Computed values

Calculations on Al5Ga2P7 (R3m, No. 160) (uniaxial strain ε = -1% along [11-20]) with DFT-r2SCAN yield a hole mass (harmonic mean over directions) of 0.373 m_e, an energy relative to the unstrained cell of 0.945 meV/atom and a uniaxial stress, positive in tension of -1.450 GPa.
Calculations on zinc oxide (P3m1, No. 156) (uniaxial strain ε = -2.4% along [11-20]) with DD-RSH-CAM yield a calculated smallest direct gap of 3.242 eV and a median energy of the optical transitions of 11.42 eV. Experiment gives unstrained ZnO (P63mc) a band gap of 3.2 eV (300 K).
With DFT-HSE06, we obtain for MoMgPb2O6 (C2/m, No. 12) an onset of strong absorption (10 per μm) of 3.304 eV, a reflectance at 589 nm of 22.16 %, a refractive index at 589 nm of 2.779, an extinction coefficient at 589 nm of 0.000, a refractive index at 193 nm of 2.235 and an extinction coefficient at 193 nm of 1.370.
With MS2, we obtain for Cu2O (Pn-3m) (+4.5% shear strain between [110] and [001]) a calculated band gap of 0.59 eV. When unstrained Cu2O (Pn-3m) is measured, the band gap is 2.17 eV (0 K, direct).
With rVV10, we obtain for C8H8N18O8 (P-1) (+2% biaxial strain in the (001) plane, other dimensions held) a hole mass (harmonic mean over directions) of 5.329 m_e, an energy relative to the unstrained cell of 1.260 meV/atom and a mean in-plane stress, positive in tension of 0.930 GPa.
With DFT (LDA), we obtain for GaIn7P5Sb3 (R3m, No. 160) (+1.5% isotropic strain within the (0001) plane) a calculated band gap of 0.00 eV.
Calculations on PtCuGaAl (F-43m) with DFT-r2SCAN yield a calculated band gap of 0.00 eV.
Calculations on SnAsSe (Pnna) with DFT (LDA) yield a hole mass (harmonic mean over directions) of 0.576 m_e.
With DFT-HSE06, we obtain for AlCu2Nb (P63/mmc, No. 194) a density of states within about 0.2 eV of the Fermi level of 0.196 states/eV per atom.
Calculations on Al5N3PBi (R3m) with OFR2 yield a density of states within about 0.2 eV of the Fermi level of 0.167 states/eV per atom.
With DFT-r2SCAN, we obtain for AlB2-type hafnium diboride (uniaxial strain ε = +3% along [1-100]) a mean transverse strain of -0.456 %.
With rev-vdW-DF2, we obtain for B2S2O9 (C2, No. 5) (+1.5% (001) biaxial strain, out-of-plane dimension fixed) an energy relative to the unstrained cell of 1.951 meV/atom and a mean in-plane stress, positive in tension of 2.574 GPa.
With SOGGA, we obtain for ZnPbTe2 (P4/mmm, No. 123) a lowest optical phonon at the zone centre (negative if imaginary) of -68.32 cm⁻¹.
With r²SCAN-L, we obtain for lanthanum lutetium oxide (Imma, No. 74) a volume of 14.8 Å³ per atom.
With MACE-MPA-0 (machine-learned potential), we obtain for CaB2O4 (Cccm) a lowest optical phonon at the zone centre (negative if imaginary) of 111.6 cm⁻¹.
With DFT-PBEsol, we obtain for CrVTi3N5 (R3m, No. 160) (+2% isotropic strain within the (0001) plane) a magnetic moment of 0.19 μB per atom.